{"formula": "amorphous multicomponent oxide with In, Ga and Zn cations in a mole ratio of 1:1:4", "case": "O atom (bonded to 1 Ga and 3 Zn; 3.27 Å from the defect) at an O vacancy (charge 0; the missing O was bonded to 4 Zn; nearest metals Zn at 1.7 Å, Zn at 1.8 Å, Zn at 2.0 Å, Zn at 2.1 Å and Zn at 2.8 Å)", "xc": "LAK on r2SCAN geometries", "remark": "such values missed their lab check; a learned potential made the glass", "¹⁷O NMR quadrupolar coupling parameter C_Q [MHz]": 2.39}
{"formula": "low-density amorphous InGaZnO4 (5.53 g/cm³)", "case": "O atom (bonded to 1 In and 2 Ga at 1.81 to 2.18 Å), pristine, quenched model 5", "xc": "LAK on r2SCAN geometries", "remark": "such values missed their lab check; a learned potential made the glass; the sign means little, as η is near 1", "¹⁷O NMR quadrupolar coupling parameter C_Q [MHz]": -3.86}
{"formula": "amorphous indium-gallium oxide (2:1 In:Ga)", "case": "O atom (bonded to 3 In and 1 Ga at 1.95 to 2.30 Å), pristine, quenched model 1", "xc": "HSE06 on r2SCAN geometries", "remark": "such values missed their lab check; a learned potential made the glass", "¹⁷O NMR quadrupolar coupling parameter C_Q [MHz]": -1.49}
{"formula": "amorphous multicomponent oxide with In, Ga and Zn cations in a mole ratio of 2:2:1", "case": "O atom (bonded to 2 In and 2 Zn at 1.96 to 2.20 Å), pristine, quenched model 6", "xc": "DFT-r2SCAN", "remark": "such values missed their lab check; a learned potential made the glass", "¹⁷O NMR quadrupolar coupling parameter C_Q [MHz]": 2.01, "quadrupolar asymmetry parameter ηQ": 0.78}
{"formula": "amorphous multicomponent oxide with In, Ga and Zn cations in a mole ratio of 3:1:1", "case": "O atom (bonded to 1 In, 1 Ga and 1 Zn; 3.91 Å from the defect) at an O vacancy holding one H (charge +1; as H on metal; the missing O was bonded to 3 In; nearest metals In at 2.1 Å, In at 2.1 Å, In at 2.1 Å, Ga at 3.5 Å and In at 3.8 Å)", "xc": "DFT-r2SCAN", "remark": "such values missed their lab check; a learned potential made the glass", "¹⁷O NMR quadrupolar coupling parameter C_Q [MHz]": 4.03, "quadrupolar asymmetry parameter ηQ": 0.56}
{"formula": "amorphous indium-zinc oxide (1:5 In:Zn)", "case": "O atom (bonded to 1 In and 3 Zn; 2.98 Å from the defect) at an O vacancy holding two H (charge 0; as two H on metals; the missing O was bonded to 3 In; nearest metals In at 2.0 Å, In at 2.3 Å, In at 2.8 Å, Zn at 3.5 Å and Zn at 3.6 Å)", "xc": "HSE06 on r2SCAN geometries", "remark": "such values missed their lab check; a learned potential made the glass; the sign means little, as η is near 1", "¹⁷O NMR quadrupolar coupling parameter C_Q [MHz]": 1.79}
{"formula": "amorphous indium-zinc oxide (1:3 In:Zn)", "case": "O atom (bonded to 1 In and 3 Zn; 2.70 Å from the defect) at an O vacancy holding two H (charge +2; as one H on metal and a hydroxyl; the missing O was bonded to 3 In and 1 Zn; nearest metals Zn at 2.1 Å, In at 2.1 Å, In at 2.2 Å, In at 2.7 Å and Zn at 2.8 Å)", "xc": "HSE06 on r2SCAN geometries", "remark": "such values missed their lab check; a learned potential made the glass", "¹⁷O NMR quadrupolar coupling parameter C_Q [MHz]": 2.73}
{"formula": "amorphous multicomponent oxide with In, Ga and Zn cations in a mole ratio of 1:4:1", "case": "O atom (bonded to 2 In and 2 Ga; 3.79 Å from the defect) at interstitial H (charge -1; as a hydroxyl; nearest metals Ga at 2.4 Å, Ga at 2.5 Å, Ga at 2.9 Å, In at 3.1 Å and Ga at 3.3 Å)", "xc": "HSE06 on r2SCAN geometries", "remark": "such values missed their lab check; a learned potential made the glass; metals trap two of the electrons, and in HSE06 such forms are almost never as stable as charge +1", "¹⁷O NMR quadrupolar coupling parameter C_Q [MHz]": -2.23}
{"formula": "amorphous multicomponent oxide with In, Ga and Zn cations in a mole ratio of 1:1:2", "case": "O atom (bonded to 1 In, 1 Ga and 2 Zn; 2.50 Å from the defect) at an O vacancy holding two H (charge 0; as two H on metals; the missing O was bonded to 1 In and 3 Zn; nearest metals Zn at 1.8 Å, In at 2.1 Å, Zn at 2.1 Å, Zn at 2.6 Å and Zn at 3.5 Å)", "xc": "LAK on r2SCAN geometries", "remark": "such values missed their lab check; a learned potential made the glass", "¹⁷O NMR quadrupolar coupling parameter C_Q [MHz]": 4.10}
{"formula": "amorphous multicomponent oxide with In, Ga and Zn cations in a mole ratio of 4:2:3", "case": "O atom (bonded to 2 In and 1 Ga at 1.87 to 2.14 Å), pristine, quenched model 2", "xc": "DFT-r2SCAN", "remark": "such values missed their lab check; a learned potential made the glass; the sign means little, as η is near 1", "¹⁷O NMR quadrupolar coupling parameter C_Q [MHz]": 4.31, "quadrupolar asymmetry parameter ηQ": 0.95}
{"formula": "amorphous form of Ga2O3", "case": "O atom (bonded to 3 Ga; 3.04 Å from the defect) at an O vacancy (charge 0; the missing O was bonded to 3 Ga; nearest metals Ga at 1.5 Å, Ga at 1.7 Å, Ga at 2.0 Å, Ga at 2.8 Å and Ga at 3.1 Å)", "xc": "HSE06 on r2SCAN geometries", "remark": "such values missed their lab check; a learned potential made the glass", "¹⁷O NMR quadrupolar coupling parameter C_Q [MHz]": 6.27}
{"formula": "amorphous indium-gallium oxide (1:2 In:Ga)", "case": "O atom (bonded to 3 Ga; 2.92 Å from the defect) (the lower in coupling of 2 such) at an O vacancy holding two H (charge +2; as one H on metal and a hydroxyl; the missing O was bonded to 1 In and 2 Ga; nearest metals Ga at 1.8 Å, In at 2.1 Å, Ga at 2.2 Å, In at 3.3 Å and Ga at 3.6 Å)", "xc": "LAK on r2SCAN geometries", "remark": "such values missed their lab check; a learned potential made the glass; the structure isn't a minimum in HSE06", "¹⁷O NMR quadrupolar coupling parameter C_Q [MHz]": 5.84}
{"formula": "amorphous multicomponent oxide with In, Ga and Zn cations in a mole ratio of 1:2:1", "case": "O atom (bonded to 1 In and 2 Ga at 1.80 to 2.10 Å), pristine, quenched model 1", "xc": "DFT-r2SCAN", "remark": "such values missed their lab check; a learned potential made the glass", "¹⁷O NMR quadrupolar coupling parameter C_Q [MHz]": 3.81, "quadrupolar asymmetry parameter ηQ": 0.46}
{"formula": "amorphous multicomponent oxide with In, Ga and Zn cations in a mole ratio of 5:1:6", "case": "O atom (bonded to 2 In, 1 Ga and 1 Zn; 3.15 Å from the defect) at an O vacancy (charge 0; the missing O was bonded to 4 In; nearest metals In at 1.5 Å, In at 2.1 Å, In at 2.2 Å, In at 2.6 Å and Zn at 3.7 Å)", "xc": "LAK on r2SCAN geometries", "remark": "such values missed their lab check; a learned potential made the glass; the sign means little, as η is near 1", "¹⁷O NMR quadrupolar coupling parameter C_Q [MHz]": -1.94}
{"formula": "amorphous indium-gallium oxide (1:1 In:Ga)", "case": "O atom (bonded to 2 In and 2 Ga; 2.73 Å from the defect) at an O vacancy holding two H (charge 0; as two H on metals; the missing O was bonded to 1 In and 2 Ga; nearest metals Ga at 1.8 Å, In at 2.1 Å, Ga at 2.9 Å, Ga at 3.0 Å and Ga at 3.3 Å)", "xc": "DFT-r2SCAN", "remark": "such values missed their lab check; a learned potential made the glass; includes a lasting rearrangement of the glass", "¹⁷O NMR quadrupolar coupling parameter C_Q [MHz]": -2.67, "quadrupolar asymmetry parameter ηQ": 0.42}
{"formula": "amorphous multicomponent oxide with In, Ga and Zn cations in a mole ratio of 2:1:1", "case": "O atom (bonded to 3 In and 1 Zn; 3.14 Å from the defect) at interstitial H (charge +1; as a hydroxyl; nearest metals Zn at 2.4 Å, In at 2.6 Å, Zn at 2.6 Å, Ga at 2.7 Å and In at 2.8 Å)", "xc": "LAK on r2SCAN geometries", "remark": "such values missed their lab check; a learned potential made the glass; includes a lasting rearrangement of the glass", "¹⁷O NMR quadrupolar coupling parameter C_Q [MHz]": -2.05}